With HSE06, we obtain for Pb2ThCl8 (Cm) a calculated energy band gap of 4.3 eV. Calculations on PbYbCuSe3 (Pnma) with r2SCAN yield a total magnetic moment per atom of 0.0 μ_B/atom. Calculations on BaPdAuGaSn (P4/nmm) with r2SCAN yield a N_5p(EF) of Sn in states/(eV·Sn atom) of 0.43. Calculations on La6Sb5Se (C2/m) with r2SCAN+rVV10 yield a centre of gravity of the occupied Sb 5p states with respect to the Fermi energy of -2.18 eV, a Se 4p orbital occupancy per atom of 4.6 and a centre of gravity of the occupied Se 4p states with respect to the Fermi energy of -3.91 eV.